Calculated properties

crystal, space group, system, functional, remark, result
amorphous gallium zinc oxide with an atomic Ga:Zn ratio of 1:1, -, "Zn atom (bonded to 4 O; 3.10 Å from the defect) at interstitial H (charge +1; as a hydroxyl; nearest metals Ga at 2.4 Å, Zn at 2.5 Å, Ga at 2.6 Å, Zn at 3.1 Å and Zn at 3.1 Å)", r²SCAN, "not checked against measurements; a learned potential made the glass; includes a lasting rearrangement of the glass; without the cell's charged background, about 0.2 eV higher per unit of positive charge; with the core hole its sign may differ", initial-state Zn 1s binding-energy shift (relative to its element's mean in the defect-free film) 0.46 eV; initial-state Zn 1s binding-energy shift (relative to the same atom without the defect) 0.16 eV
clean GaP(110) slab, -, "reaction AsH2C(CH3)3(g) → AsHC(CH3)3* + H* (dissociative adsorption; AsHC(CH3)3 goes to the Ga atom and H to the P atom) at two bonded surface atoms (bare Ga and bare P), 1.25 nm² cell", rev-vdW-DF2//r²SCAN+rVV10, not checked against measurements, adsorption energy before reaction (negative if bound) -0.92 eV; reaction energy (from the separated reactants to the product) -1.01 eV
β-Si3N4(0001) slab terminated by 6.0 NH2 and 6.0 NH per square nanometer of surface, -, "Fe atom (in C4FeO4; bonded to 4 C, and to N of the surface) of the adsorbed product of the step Fe(CO)5 → Fe(CO)4* + CO, coverage 0.67 per nm²", r²SCAN ΔSCF on r²SCAN+rVV10 geometries, not checked against measurements; the product may have lower forms; less sure for a transition metal in a compound, initial-state part of the Fe 2p3/2 shift (relative to Fe bonded to 5 C in gaseous Fe(CO)5) -2.04 eV
trinickel silicide (Ni3Si), No. 221, "phosphorus trapped by the nickel vacancy, P next to 11 Ni and 1 Si, one Si atom moved from its own site to a site of Ni, including the vacancy's formation, P taken from P2 gas, removed Ni referred to the pure element", PBEsol on rescaled r²SCAN geometries, not checked against measurements, solution energy (without zero-point energy) -0.89 eV; solution energy (with zero-point energy from r2SCAN) -0.87 eV
otherwise bare InN(10-10), -, "reaction Mg(C5H5)2(g) + NH2* → NH(MgC5H5)* + C5H6(g) (exchange with a surface group; the two bonds swap partners) at a surface In atom, a neighbouring N bears H, 1.61 nm² cell", HSE06-D3(BJ)//r²SCAN+rVV10, not checked against measurements; a higher saddle may lie on the way; a lower path may exist; the saddle covers only a later part of the step; the saddle covers only part of the step; the surface rearranged as it relaxed, reverse barrier (from the adsorbed products) 1.41 eV
"Na-substituted ZnTe (F-43m, Zn-site dopant fraction 6.25%, dopant concentration 1.1×10²¹ cm⁻³)", -, "periodic array of neutral dopants, at the undoped r2SCAN+rVV10 lattice, site symmetry -43m", r²SCAN, not checked against measurements, mean nearest-neighbor distance of Na 2.843 Å; displacement of Na from the lattice site 0.00 Å; mean nearest-neighbor distance of the replaced atom in the undoped host 2.633 Å
pristine (-111) facet of m-HfO2, -, "F atom (bonded to Si, and to Hf of the surface; F-Si 1.80 Å, F-surface Hf 2.19 Å) of intact adsorbed SiF4, coverage 0.76 per nm²", PBEsol ΔSCF on r²SCAN+rVV10 geometries, "not checked against measurements; at best metastable, as a reacted form is lower", core-level F 1s binding-energy shift (relative to F bonded to Si in gaseous SiF4) -3.72 eV
reaction Al(CH3)3* → Al(CH3)2* + CH3* on Al-terminated θ-CuAl2(001) precovered with 3.8 (Cp) per nm², -, 1.83 nm² cell, harmonic transition-state theory on rev-vdW-DF2, "this method missed its lab check on clean surfaces' barriers; the barrier may be far too high, as the path may not begin at the reactant's lowest pose; the surface itself rearranges; the layer rearranges into a higher form than its reference, and a lower one may exist; the search may have missed a lower arrangement of the layer", "log10 of the reaction probability per collision from the gas (300 °C, if the layer doesn't block it) -13.2"
gas-phase dissociation TeMePh → TePh + CH3, -, -, PBE0-D3(BJ)//ωB97X-D3(BJ), not checked against measurements, bond dissociation energy at 0 K 2.13 eV
amorphous In-Ga-Zn-O (In:Ga:Zn = 2:1:1), -, "O atom (bonded to 3 In and 1 Ga; 3.01 Å from the defect) at interstitial H (charge +1; as a hydroxyl; nearest metals In at 2.5 Å, In at 2.5 Å, Ga at 2.5 Å, Ga at 2.5 Å and In at 2.9 Å)", r²SCAN, "not checked against measurements; a learned potential made the glass; without the cell's charged background, about 0.2 eV higher per unit of positive charge; with the core hole its sign may differ", initial-state O 1s binding-energy shift (relative to its element's mean in the defect-free film) 0.42 eV; initial-state O 1s binding-energy shift (relative to the same atom without the defect) 0.27 eV
amorphous In-Ga-Zn oxide (In:Ga:Zn = 1:2:1), -, "O atom (bonded to 1 In and 2 Ga at 1.87 to 2.19 Å), defect-free, quenched sample 5", r²SCAN, such values missed their lab check; a learned potential made the glass, quadrupole coupling C_Q of ¹⁷O 5.72 MHz; field-gradient asymmetry η 0.46
plasma-free ALD of Cu metal on Cu(111) with [CuCl]3 and HCOOH, -, "doses: 10 Pa for 2 s then 100 Pa for 10 s, with 5 s purges", a mean-field microkinetic model on rev-vdW-DF2 (worse than guessing on published processes), "this model missed its lab check; growth may be false or begin too cold, as the functionals may put it too far downhill; self-limited growth", net Cu growth per cycle (200 °C) 0.49 atoms/nm²; net Cu growth per cycle (300 °C) 7.2 atoms/nm²; net Cu growth per cycle (400 °C) 7.4 atoms/nm²
amorphous In-Zn oxide (In:Zn = 1:2), -, "O atom (bonded to 1 In and 2 Zn at 1.90 to 2.09 Å), defect-free, quenched sample 4", HSE06 on r²SCAN geometries, such values missed their lab check; a learned potential made the glass, quadrupole coupling C_Q of ¹⁷O 4.76 MHz
bulk crystalline CuCl, F-43m, etch reaction CuCl(s) + 2 pyridine(g) → CuCl(py)2(g) (py = pyridine), r²SCAN+rVV10, -, overall reaction energy per atom removed -0.08 eV
clean Rh(111), -, "C atom (bonded to 3 H and Pt; one of 2 alike) of intact adsorbed Pt(MeCp)Me3, coverage 1.01 per nm²", r²SCAN ΔSCF on r²SCAN+rVV10 geometries, "its lab check passed, but had no case like this; partly dissociated, with a bond stretched by over 18%", "core-level C 1s binding energy (from the Fermi level, calibrated to one measured line) 283.17 eV"
polar orthorhombic (Pca21) Hf0.75Zr0.25O2 with Sc on 12.5% of the cation sites and compensating vacancies on 3.12% of the O sites, -, "stress-free, one quasi-random Hf21Zr7Sc4O62 cell", LDA, not checked against measurements; the polar phase is strongly distorted, mean optical permittivity 5.17
amorphous In-Ga-Zn-O (In:Ga:Zn = 2:1:3), -, "Zn atom (bonded to 4 O; 3.98 Å from the defect) at an O vacancy holding two H (charge +2; as one H on metal and a hydroxyl; the missing O was bonded to 3 In and 1 Zn; nearest metals In at 2.1 Å, In at 2.1 Å, Zn at 2.5 Å, In at 2.6 Å and Zn at 3.2 Å)", r²SCAN, "such values missed their lab check; a learned potential made the glass; the sign means little, as η is near 1", quadrupole coupling C_Q of ⁶⁷Zn 12.6 MHz; field-gradient asymmetry η 0.97
Ga3AlP4, P-43m, "interstitial Pt, an ordered alloy, with the pure elements as reservoirs", rev-vdW-DF2 with HSE06 band edges, a lower state may be missing; not checked against measurements, formation energy with Fermi level in mid gap 1.97 eV; most stable charge with Fermi level in mid gap 0.00 e
(011)-twinned MnP-type NiSi with Si replaced by Mn at the twin boundary, -, 3.01 solute atoms per nm², GGA-PBEsol, the solute's site lies off the boundary plane; the solute changed the boundary's structure, magnetic moment of the Mn solute 3.58 μB
unmodified AlN (10-10) surface, -, "ordered monolayer of the phosphonic acid C12H24F3O3P (R-PO(OH)2 → RPO3H* + H*, R = 12,12,12-trifluorododecyl, H* on a surface anion), 3.24 molecules per nm², 1 per cell", BEEF-vdW on rev-vdW-DF2 geometries, "this kind of calculation missed its lab check; such changes were mostly too negative; protons moved, so the layer isn't quite the equation's product", "change in work function on coating (the step in the vacuum level, with no band bending) 1.71 eV"
α-quartz SiO2, P3221, "Hf on Si's site next to Mg on Si's site, charge -1, spin 1/2, about C1 symmetry, nucleus: Hf with 5 O at 1.92 to 2.39 Å, part of the defect, 2.01 Å from the atom with the most spin", HSE06, "HSE06, which gave the structure, may spread the hole too far; the isotropic part lacks core polarization", principal ¹⁷⁷Hf hyperfine value (smallest in size) -6.42 MHz; principal ¹⁷⁷Hf hyperfine value (middle in size) -23.1 MHz; principal ¹⁷⁷Hf hyperfine value (largest in size) -24.4 MHz
the gas-phase addition Mo((CH3)3CN)2Cl2 + Si2H6 → Mo(SiH3NC(CH3)3)((CH3)3CN)(SiH3)Cl2, -, -, r²SCAN-D4//ωB97X-D3(BJ), not checked against measurements, reaction enthalpy at 298 K -35.9 kJ/mol
4H-SiC(0001) slab whose top Si atoms each carry one OH, -, "ordered monolayer of the aminosilane C10H16F9NSi (O-H* + R-SiMe2(NMe2) → O-SiMe2R* + HNMe2, R = 1H,1H,2H,2H-perfluorohexyl), 3.05 molecules per nm², 1 per cell", rev-vdW-DF2, this kind of calculation missed its lab check; on the hexagonally stacked one of this polytype's two terraces, "monolayer thickness (from the uncoated surface's top atom to the molecules', not counting H) 9.8 Å"
AlH(CH3)2 adsorbed on Al-terminated γ-TiAl(110) precovered with 7.3 Br per nm², -, 1.37 nm² cell, RPBE//rev-vdW-DF2, "the layer has a lower arrangement that the search missed; may include a further rebuilding of the surface; a rough estimate, and no saddle", "energy to press the molecule through the layer, relative to the gas 0.56 eV"
the reactant complex of the gas-phase silylation InF3 + Si2Cl6 → In(SiCl3)F2 + SiCl3F, -, singlet, PBE0-D3(BJ)//ωB97X-D3(BJ), not checked against measurements, enthalpy at 298 K relative to the separated reactants -48.5 kJ/mol
"Ti(OiPr)4 adsorbed on fluorinated rutile TiO2(110), with 5.2 terminal F and 5.2 bridging F per nm²", -, "coverage 0.65 per nm², reacted: split into TiC9H21O3 (on F) and C3H7O (on Ti), 1 Ti-O bond opened", HSE06-D3//r²SCAN+rVV10, "not checked against measurements; depends on the slab's thickness; the surface is metastable, as it has a lower form; other products may be lower", reactive adsorption energy from the gas (negative if exothermic) -1.74 eV
bare β-Ga2O3(010) slab, -, "etch step CHF3(g) → CF2 (near the surface, with no covalent bond to it) + F (on 2 Ga) + H (on 1 O) (CHF3 breaking its C-F bond), 1.37 nm² cell", transition-state theory on RPBE//r²SCAN+rVV10, "not checked against measurements; other bonds change too; the surface is metastable, as it has a lower form", "log10 of the rate of crossing the barrier in s⁻¹ (from the gas at 1 Torr, per free site, 25 °C) -11.1; log10 of the rate of crossing the barrier in s⁻¹ (from the gas at 1 Torr, per free site, 250 °C) -5.6; log10 of the rate of crossing the barrier in s⁻¹ (from the gas at 1 Torr, per free site, 600 °C) -2.4"
"KTaO3 (perovskite, 8 f.u. cell, 1 Nb in place of Ta)", -, "stress-free, space group Pm-3m, pseudocubic axes a ≤ b ≤ c", LDA, the same calculation in PBEsol on the r2SCAN+rVV10 structure missed its lab check, optical permittivity along a 5.58; optical permittivity along b 5.58; optical permittivity along c 5.58
gas-phase dissociative electron attachment e⁻ + MnCp(CO)(PF3) → MnCp(CO)⁻ + PF3, -, -, B2GP-PLYP-D3(BJ)//ωB97X-D3(BJ), not checked against measurements; a ground state's spin is unsure; spin-contaminated, thermochemical threshold energy at 0 K 1.10 eV
Pca2₁ Hf0.5Zr0.5O2, -, "clamped to the polar phase's (011) plane at -2% biaxial strain, in its own lowest orientation, one quasi-random Hf16Zr16O64 cell", GGA-PBEsol, not checked against measurements, energy relative to the polar Pca21 film 0.0 meV per formula unit
h-BN, P63/mmc, "B on N's site next to C on N's site, at the measured lattice, charge 0, spin 1/2, about C1 symmetry", PBEsol on HSE06 geometries, -, net spin on all the B atoms 0.76 electrons; net spin on all the C atoms 0.08 electrons; net spin on all the N atoms 0.17 electrons
bare amorphous Al2O3, -, "Cl atom (bonded to Al of the surface) of reacted SiMe3Cl (split into C3H9Si (on O) and Cl (on Al)), coverage 0.90 per nm²", HSE06 ΔSCF on r²SCAN+rVV10 geometries, "not checked against measurements; one small patch, and a learned potential made the glass; other products may be lower", core-level Cl 2p3/2 binding-energy shift (relative to Cl bonded to Si in gaseous SiMe3Cl) -0.90 eV